Calculated properties

| formula | space group | case | functional | remark | result |
|---|---|---|---|---|---|
| As3In8P5 | P3m1, trigonal | neutral indium-site vacancy (V_{In}) (site 3 of 8), 48-atom cell | HISS | - | calculated E_LUMO − E_HOMO 0.000 eV |
| BiLa2SbTe2 | P-4m2, tetragonal | - | r2SCAN-L | - | calculated E_LUMO − E_HOMO 0.000 eV |
| AlAs6Ga2In3 | Pm, monoclinic | substitutional tin on the arsenic site (Sn_{As}) (site 4 of 6), 1 in 24 | DFT-HSE06 | - | calculated E_LUMO − E_HOMO 0.000 eV |
| Ga4NP2As | P-4m2 | neutral Ga-on-As antisite, 32-atom cell | mBJ | doubtful: the moment doesn't fit the electron count, so bands are partly filled on this k-mesh | calculated E_LUMO − E_HOMO 0.000 eV |
| Cd2MgTe6Zn3 | Pmm2, orthorhombic | neutral zinc-site vacancy (V_{Zn}) (site 3 of 3), 24-atom cell | DFT-r2SCAN | - | calculated E_LUMO − E_HOMO 0.000 eV |
| I6VZr | P-31m, trigonal | neutral interstitial argon atom (Ar_{i}), 24-atom cell | DFT (LDA) | not the ground state; doubtful: the moment doesn't fit the electron count, so bands are partly filled on this k-mesh | calculated E_LUMO − E_HOMO 0.000 eV |
| HfS3SeTa | - | substitutional niobium on the tantalum site (Nb_{Ta}) in a sheet, 1 in 6 | DFT-PBEsol | - | calculated E_LUMO − E_HOMO 0.000 eV |
| scheelite-type YVO4 | I41/a | Te substituting for Y, 1 in 4 | DFT-r2SCAN | - | calculated E_LUMO − E_HOMO 0.410 eV |
| AsGeW | C2/m, monoclinic | neutral interstitial nitrogen atom (N_{i}), 36-atom cell | DFT-HSE06 | - | calculated E_LUMO − E_HOMO 0.000 eV |
| GaIn4N5 | R3m, rhombohedral | substitutional antimony on the nitrogen site (Sb_{N}) (site 5 of 5), 1 in 15 | DFT (LDA) | - | calculated E_LUMO − E_HOMO 0.000 eV |
| As4Ga6InSb3 | P1, triclinic | neutral antimony antisite on the gallium site (Sb_{Ga}) (site 2 of 6), 28-atom cell | DFT-HSE06 | - | calculated E_LUMO − E_HOMO 0.154 eV; total magnetic moment per cell 0.000 Bohr magnetons; highest spin magnetic moment among all atomic sites 0.000 Bohr magnetons |
| stannite Cu2ZnSiTe4 | I-42m | B substituting for Zn, 1 in 4 | DFT-r2SCAN | - | calculated E_LUMO − E_HOMO 0.000 eV |
| zinc blende mercury(II) selenide | - | substitutional zirconium on the mercury site (Zr_{Hg}), 1 in 16 | DFT-HSE06 | - | calculated E_LUMO − E_HOMO 0.000 eV |
| betaII-dilithium manganese silicate | - | substitutional bismuth on the manganese site (Bi_{Mn}), 1 in 4 | RS-DDH | - | calculated E_LUMO − E_HOMO 2.936 eV; total magnetic moment per cell 16 Bohr magnetons; highest spin magnetic moment among all atomic sites 4.321 Bohr magnetons |
| chalcopyrite ZnGeSb2 | I-42d | - | DFT-PBEsol | doubtful: the k-points may have missed a band edge, or a crossing of bands | calculated E_LUMO − E_HOMO 0.047 eV |
| Ac2NOCl | P3m1 | neutral N interstitial, 30-atom cell | HISS | - | calculated E_LUMO − E_HOMO 1.942 eV; total magnetic moment per cell 1 Bohr magnetons; highest spin magnetic moment among all atomic sites 0.259 Bohr magnetons |